Simulation summary

In-doped rutile TiO2 with 2 In replacing Ti and 1 O vacancy per 24 formula units (stress-free P1 phase, most stable arrangement tested, ideal rutile frame with a ≤ b, single-domain state at fixed strain and 0 K) was studied in r2SCAN+rVV10 with PBEsol's Born charges and ε∞ (remark: this method missed its lab check; the rutile cell can't hold a distortion that may lower it; the cell is polar, so this may be a frozen ferroelectric's response; undoped rutile TiO2 comes out much too soft), where its lowest eigenvalue of ε(0) equals 102, its middle eigenvalue of the static dielectric tensor equals 208 and its largest principal static dielectric constant equals 289.